DFT results

Compound	Space group	Case	Theory	Remark	Result
As3Cs2NaO9	R3	-	Boltzmann equation in r2SCAN	-	average phonon linewidth-to-frequency ratio at 300 K from the Boltzmann transport equation with r2SCAN 16.30 %
PbNd3Sn3TaO14	C2/c	-	HSE06 hybrid DFT	4f levels left out	calculated bandgap 3.55 eV
AlCaN	P4/nmm	-	r2SCAN meta-GGA	-	V/N 16.0 Å3/atom
AgNa2PS4	P21	-	r2SCAN meta-GGA	-	V/N 22.9 Å3/atom
NbPo4TaTe2	Amm2	-	r2SCAN+rVV10	-	calculated bandgap 0.00 eV
AuOs2Sb3Zr3	Imm2	gap: HSE06, wavelength: 365, period: 100, width: 30, height: 150	PBEsol with the gap of HSE06, with independent particles	-	film refractive index at 365 nm 4.28; extinction coefficient k of the film at 365 nm 2.89
CaTe4Y3	Pm-3m	-	DFT (PBEsol)	-	V/N 28.5 Å3/atom
Li2C6H2O4·2H2O	C2/m	-	r2SCAN meta-GGA	-	magnetization M 0.00 μB per atom
Be5H2Se4	I-4	-	TASK	-	calculated Eg^dir − Eg (TASK) 0.41 eV
ordered ZnI0.5Br2.5	C2	-	r2SCANh	-	calculated bandgap 3.16 eV
Sc18C2O6N9H	Pmmm	-	r2SCAN meta-GGA	-	formation energy -2.34 eV per atom
AsBi4O4Te	Cmmm	(011) slab	r2SCAN meta-GGA	perhaps lowered by a distortion	surface formation energy 0.28 J/m²
B2Be2O5	Ima2	-	r2SCAN meta-GGA	-	shear modulus 82 GPa; elastic modulus 208 GPa
CoRu3	P-6m2	-	r2SCAN meta-GGA	-	shear modulus 161 GPa; elastic modulus 408 GPa
B4O12Sr2TiZr	P-1	-	r2SCAN meta-GGA	-	V/N 11.8 Å3/atom
Ti2FeNiSn2	P-4m2	(001) surface	r2SCAN meta-GGA	-	surface formation energy 1.70 J/m²
Ge2O6Sn	P42/mnm	temperature: 300	Boltzmann equation in r2SCAN	-	isotropic average of the lattice thermal conductivity tensor at 300 K (Boltzmann transport, r2SCAN meta-GGA) 24.42 W/(m·K); r2SCAN phonon thermal conductivity κph in the direction of poorest heat conduction at 300 K 22.7 W/(m·K); lattice thermal conductivity anisotropy ratio κ_max/κ_min at 300 K (BTE, r2SCAN) 1.23; average phonon linewidth-to-frequency ratio at 300 K from the Boltzmann transport equation with r2SCAN 0.99 %; Wigner coherence term as a fraction of the total lattice thermal conductivity at 300 K (r2SCAN, Boltzmann transport) 2.03 %
Mn4Al4Si3	I4/mmm	-	r2SCAN meta-GGA	-	bulk elastic modulus 155 GPa
O4TiV2	Pnma	-	r2SCAN+U	-	magnetization M 0.00 μB per atom
O4SiV2	Fd-3m	-	Boltzmann equation in r2SCAN+U	without scattering by spins	r2SCAN+U Boltzmann-transport phonon thermal conductivity anisotropy factor (highest/lowest direction) at T = 300 K 1.00; κ_lat along the lowest-conductivity axis (T = 300 K, BTE, r²SCAN+U) 39.59 W/(m·K); mean phonon thermal conductivity κph at 300 K calculated using r2SCAN with a Hubbard U correction 39.6 W/(m·K)
Ti8N7	Fmmm	-	PBEsol with the coupling to phonons	-	Sommerfeld coefficient 21.99 mJ/(mol K²)
Bi6PoO12	R-3	temperature: 900, bands: hse06, carriers: electrons, doping: 19	AMSET without the carriers' screening of phonons (r2SCAN's bands fitted to HSE06's, with spin-orbit coupling)	-	Seebeck coefficient calculated with AMSET at 900 K and an electron concentration of 10¹⁹ cm⁻³ -513 μV/K; maximum n-type power factor at 900 K (AMSET) 0.4 μW/(cm K²); maximum n-type power factor along the best axis at 900 K (AMSET) 0.8 μW/(cm K²); AMSET n-type PF_best/PF_worst at 900 K and the optimal doping for the best axis 5.6; maximum figure of merit zT under electron doping at 900 K using an assumed lattice thermal conductivity 0.03
Bi2FeO6Sc	P21	-	r2SCAN, for one domain at 0 K	-	magnitude of the longitudinal piezoelectric coefficient d33 along c 0.0 pC/N
calcite-type scandium borate	-	-	r2SCAN meta-GGA	-	r2SCAN-calculated ε_inf 3.63